Calculated properties

4Hb-TaSe2; r2SCAN+D3(BJ)-ATM; density of states within about 0.4 eV of the Fermi level 0.530 states/eV per atom
CaPd6Cu6 (C2/m), neutral Cu vacancy (site 1 of 2), 26-atom cell; SG4 (remark: doubtful: the average over energy may be far from the value at the Fermi level itself, and can even change the other way); density of states within about 0.4 eV of the Fermi level 0.499 states/eV per atom
AgPd4Sr (#216), substitutional Cd impurity at the Ag site (CdAg), doped with 25% cadmium; rSCAN; density of states within about 0.4 eV of the Fermi level 0.589 states/eV per atom
In3Te4 (R-3m); vdW-DF3-opt1; density of states within about 0.4 eV of the Fermi level 0.278 states/eV per atom
Al4Cu2Ag (#166), neutral vacancy on the Ag sublattice (VAg), 28-atom host supercell; DFT (r2SCAN); density of states within about 0.4 eV of the Fermi level 0.273 states/eV per atom
Al4Hf2ZrC6 (R3m), neutral C vacancy (site 3 of 6), 52-atom cell; mBEEF; density of states within about 0.4 eV of the Fermi level 0.145 states/eV per atom
Sc4Mg3Se8 (#12), substitutional Sn impurity at the Mg site (SnMg) (site 1 of 2), on 1 of 6 sublattice sites; DFT (PBEsol); density of states within about 0.4 eV of the Fermi level 0.327 states/eV per atom
VNb3N4 (#156), neutral vacancy on the Nb sublattice (v_Nb) (site 3 of 3), 32-atom host supercell; HISS; density of states within about 0.4 eV of the Fermi level 0.280 states/eV per atom
WC-type TaN, substitutional F impurity at the N site (FN), on 1 of 18 sublattice sites; TM; density of states within about 0.4 eV of the Fermi level 0.138 states/eV per atom
BiAg6Mg (#187), neutral antisite Bi on the Ag sublattice (BiAg) (site 2 of 2), 24-atom host supercell; DFT (PBEsol); density of states within about 0.4 eV of the Fermi level 0.304 states/eV per atom
Mg3Pd (P63cm); r2SCAN+SOC; density of states within about 0.4 eV of the Fermi level 0.408 states/eV per atom
Ta5HfC6 (#12), neutral C self-interstitial (C_i), 36-atom host supercell; DFT (PBEsol); density of states within about 0.4 eV of the Fermi level 0.275 states/eV per atom
PtV2S6, sheet; DFT (r2SCAN); density of states within about 0.4 eV of the Fermi level 0.204 states/eV per atom
PdPtTi2 (#65), neutral O in an interstitial position (O_i), 32-atom host supercell; DFT (r2SCAN); density of states within about 0.4 eV of the Fermi level 0.995 states/eV per atom
Ni6PdFe (#187), neutral antisite Fe on the Ni sublattice (FeNi) (site 1 of 2), 24-atom host supercell; BEEF-vdW; density of states within about 0.4 eV of the Fermi level 1.126 states/eV per atom; spin polarisation near the Fermi level -64.60 %; net spin moment of the cell 22.72 μB; largest spin moment on one atom 2.877 μB
PtCo2Rh (#123), neutral vacancy on the Rh sublattice (VRh), 32-atom host supercell; DFT (PBEsol); density of states within about 0.4 eV of the Fermi level 1.401 states/eV per atom; spin polarisation near the Fermi level -31.06 %; net spin moment of the cell 36.29 μB; largest spin moment on one atom 1.858 μB
IrMg2Ca (#63), substitutional Ag impurity at the Mg site (AgMg), on 1 of 16 sublattice sites; rMS-RPBEl; density of states within about 0.4 eV of the Fermi level 0.416 states/eV per atom
NiCo4RhIr2 (#123), neutral vacancy on the Ir sublattice (VIr) (next to 8 Co and 4 Rh), 32-atom host supercell; DFT (PBEsol); density of states within about 0.4 eV of the Fermi level 1.526 states/eV per atom; spin polarisation near the Fermi level -14.94 %; net spin moment of the cell 25.22 μB; largest spin moment on one atom 1.429 μB
Mg14MnBi (P-6m2), neutral Mn-on-Mg antisite (next to 12 Mg), 32-atom cell; hybrid DFT (HSE06); density of states within about 0.4 eV of the Fermi level 0.391 states/eV per atom; spin polarisation near the Fermi level -9.92 %; net spin moment of the cell 12.25 μB; largest spin moment on one atom 4.616 μB
Ga4AgBa2Ge3 (#115), neutral Ga self-interstitial (Ga_i), 30-atom host supercell; MS-B86bl; density of states within about 0.4 eV of the Fermi level 0.341 states/eV per atom
Ni2ScSi (#194); DFT (PBEsol); density of states within about 0.4 eV of the Fermi level 0.520 states/eV per atom
Au3NiLa2Ge4 (#115), neutral vacancy on the Ge sublattice (VGe) (site 1 of 3), 30-atom host supercell; hybrid DFT (HSE06); density of states within about 0.4 eV of the Fermi level 0.378 states/eV per atom
HfTe3 (#11), substitutional Ta impurity at the Hf site (TaHf), on 1 of 8 sublattice sites; vdW-DF3-opt1; density of states within about 0.4 eV of the Fermi level 0.295 states/eV per atom
Sn2Ti2Sc2O (#139), substitutional F impurity at the O site (FO), on 1 of 5 sublattice sites; HISS (remark: doubtful: the cells may differ in a second way, such as a distortion that only some of them made, so their differences needn't come from the stated change); density of states within about 0.4 eV of the Fermi level 0.551 states/eV per atom
RhCaN (#131); vdW-DF3-opt1; density of states within about 0.4 eV of the Fermi level 0.430 states/eV per atom
Ti6RuSi11 (P1), close pair; DFT (PBEsol); density of states within about 0.4 eV of the Fermi level 0.480 states/eV per atom
Ta7HfC8 (#10), neutral vacancy on the Ta sublattice (VTa) (site 2 of 5), 32-atom host supercell; r2SCAN+SOC; density of states within about 0.4 eV of the Fermi level 0.260 states/eV per atom
CuSr2Ba (#160), substitutional K impurity at the Sr site (KSr) (site 2 of 2), on 1 of 14 sublattice sites; DFT (LDA); density of states within about 0.4 eV of the Fermi level 1.058 states/eV per atom
Sc2CoAl3 (P63/mmc); vdW-DF3-opt2; density of states within about 0.4 eV of the Fermi level 0.757 states/eV per atom
rhombohedral Sb (#166), Au substitutional (AuSb), doped with 3.12% gold; DFT (PBEsol); density of states within about 0.4 eV of the Fermi level 0.358 states/eV per atom
Be6NiZn (R-3m), Al substituting for Be (next to 10 Be, 1 Ni and 3 Zn), 1 in 24; DFT (r2SCAN); density of states within about 0.4 eV of the Fermi level 0.174 states/eV per atom
Ca3FeN3 (P63/m), neutral Ca interstitial, 28-atom cell; DFT (PBEsol); density of states within about 0.4 eV of the Fermi level 0.359 states/eV per atom; net spin moment of the cell 0.000 μB; largest spin moment on one atom 2.513 μB